bare Ta(110), O atom (bonded to C; one of 2 alike) of intact adsorbed Mo(CO)6, coverage 0.81 per nm² | PBEsol ΔSCF on r2SCAN+rVV10 geometries (remark: not checked against measurements; a charge-transfer final state, so the main line may lie higher) | O 1s XPS chemical shift (work function of the adsorbate-free surface added) from O bound to C in gas-phase molybdenum hexacarbonyl: -2.59 eV
antipolar orthorhombic (Pbca) HfO2 with Sc on 6.25% of the cation sites and compensating vacancies on 1.56% of the O sites, clamped to the polar phase's (001) plane at 0% biaxial strain, in its own lowest orientation, one quasi-random Hf30Sc2O63 cell | PBEsol (remark: not checked against measurements) | energy referenced to the polar Pca21 film: -11.7 meV per formula unit
corundum (Al2O3), Co on the Al site, charge -1, spin 3/2, about C3 symmetry, nucleus: Al with 6 O at 1.81 to 1.98 Å, 3.57 Å from the atom with the most spin, mean of 3 alike | r2SCAN on HSE06 geometries (remark: the isotropic part lacks core polarization) | ²⁷Al Fermi contact coupling A_iso: 0.56 MHz | ²⁷Al anisotropic hyperfine constant b (A∥ = a + 2b): 0.43 MHz
Sn-on-Zn substitutional defect near the amorphous Al2O3/amorphous InGaZn4O7 heterointerface, layer: amorphous InGaZn4O7, distance from interface 2: 1.4 Å, bonded atoms: 4 O | HSE06 (remark: one site in one model; this method missed its lab check) | isotropic part of the 119Sn hyperfine tensor at the atom with the largest spin, charge state +1: -15860.6 MHz
fluorinated β-Ga2O3(010), with 11.6 F per nm², ligand transfer F* + Zn(CH3)2 → CH3* + ZnF(CH3), which hands CH3 to a top Ga atom (originally bonded to 3 F and 2 O), 1.37 nm² cell | r2SCAN+rVV10 (remark: this method missed its lab check on barriers; no saddle was found; the surface is metastable, as it has a lower form) | barrier height measured from the initial state of the reaction path: 0.00 eV
amorphous SiBCN with 8% H (modelled as Si28B24N54C8H10), reaction Si-N + CH3OH → Si-OCH3 + H-N of one molecule with one Si-N bond, at one 1.79 Å bond picked as typical, with the attacked Si bonded to 4 N, and the leaving N to 3 Si at angles of 114° and 132° to the bond | r2SCAN+rVV10 (remark: not checked against measurements; the glass is a bond-switching model; this glass's gap and easiest reactions may be those of defects) | reactant complex energy with respect to the isolated molecule and the empty glass: -0.72 eV
MoN (space group Pnma), Re migration by the interstitial mechanism, axes b < c < a | PBEsol on r2SCAN geometries (remark: not checked against measurements; the perfect host can distort, which makes this less sure) | migration barrier E_m (∥ [010]): 3.82 eV | upper bound on the migration barrier for three-dimensional diffusion: 3.82 eV | solution energy at the highest saddle point, relative to bulk Re: 11.91 eV
m-ZrO2, Al-Y pair (Al_Zr–Y_Zr), charge -1, spin 1/2, about C1 symmetry, nucleus: Zr with 7 O at 2.03 to 2.35 Å, 2.17 Å from the atom with the most spin | PBEsol on HSE06 geometries (remark: this charge is never the stable one; the isotropic part is numerically unsure by about 3 MHz; the isotropic part lacks core polarization) | a_iso(⁹¹Zr): 8.33 MHz
interfacial O-vacancy–2F complex at the Al2O3/In0.5Ga0.5As(001) interface with As termination, 1.0 Å from the upper As-terminated (001) face of In0.5Ga0.5As, interface 1, into amorphous Al2O3 | r2SCAN (remark: one site in one model; shallow levels aren't counted) | charge state with the lowest formation energy at every Fermi level in the In0.5Ga0.5As gap: 0.00 e
Mg-doped wurtzite BeO with Mg on 4.17% of cation sites, 0 GPa, one Be46Mg2O48 quasirandom supercell, spatially uniform +P to −P switching through P6_3/mmc | r2SCAN | ½ΔP on switching, c-axis component: 121.1 μC/cm2
a-InGaZnO (In:Ga:Zn = 1:1:4), Ga atom (bonded to 4 O at 1.79 to 1.94 Å), undefected host, quenched structure no. 6 | r2SCAN with semicore states (remark: such values missed their lab check; a learned potential made the glass) | gallium-71 quadrupolar coupling C_Q: -31.7 MHz
perovskite cell of 8 SrTiO3 units with co-substitution of 1 Sr by Ba and 1 Ti by Hf, one quasi-random cell, stress-free, space group R3, pseudocubic axes a ≤ b ≤ c | LDA (remark: the same calculation in PBEsol on the r2SCAN+rVV10 structure missed its lab check) | optical relative permittivity parallel to a: 5.93 | clamped-ion permittivity along the b axis: 5.93 | optical-frequency dielectric constant for E ∥ c: 5.93
gas-phase ligand-exchange reaction TiH3Cl + SiH4 → TiH4 + SiH3Cl | PBE0-D3(BJ)//ωB97X-D3(BJ) (remark: not checked against measurements) | 298 K reaction enthalpy: 129.7 kJ/mol
gas-phase ligand-exchange reaction HfF4 + SiCl(CH3)3 → HfClF3 + SiF(CH3)3 | PBE0-D3(BJ)//ωB97X-D3(BJ) (remark: not checked against measurements) | 298 K reaction enthalpy: -15.0 kJ/mol
V_O + N near the interface of a-HfO2 on a-InGaZn4O7, within non-crystalline InGaZn4O7, 0.9 Å from interface no. 2 | r2SCAN (remark: one site in one model; shallow levels aren't counted; the defect moves or rebonds away from this site; includes a wider rearrangement of the stack; a more oxidized form may be more stable) | equilibrium charge state for E_F = E_VBM of a-InGaZn4O7: 5 e
AbC AbC-stacked PtSSe/ZrS2 heterobilayer with PtSSe on top, ordered S-Pt-Se from the bottom, site letters run upward, cations lowercase and anions uppercase, layers constrained to equal in-plane lattice constants | r2SCAN+rVV10 (remark: not checked against measurements) | E_VBM − E_vac (top-side vacuum, k at 0.25 of Γ→K): -5.665 eV | fraction of the VBM probability density in layer 1 from the bottom: 19 % | fraction of the VBM probability density in layer 2 from the bottom: 81 % | E_C(M) − E_vac,top: -4.718 eV | CBM weight on layer 1 from the bottom: 99 % | CBM weight on layer 2 from the bottom: 1 %